tetragonal Lu₂ScInN (P4/mmm, tetragonal) by BEEF-vdW -> mean density of states in a window of roughly ±0.2 eV centred on E_F 0.452 states/eV per atom, Hill-averaged shear modulus G_H 73.21 GPa, E_VRH 175.1 GPa, elastic modulus C11 197.3 GPa, elastic modulus C12 39.77 GPa, elastic modulus C13 50.28 GPa